Simulation summary

A neutral missing Te atom (v_Te) (next to 1 Mn and 2 Ti) in a sheet of MnTe6Ti2 (27-atom simulation cell) was studied in r2SCAN, where its electronic density of states near the Fermi level (within about 0.4 eV) equals 0.415 states/eV per atom, its spin polarization near the Fermi level equals 5.77 %, its total magnetization of the cell equals 10.06 μ_B and its maximum local spin moment equals 3.554 μ_B.

Within r2SCAN, a neutral O interstitial in Ta4Nb3VC8 (space group P2/m) (32-atom cell) is found to have an electronic density of states near the Fermi level (within about 0.4 eV) of 0.333 states/eV per atom.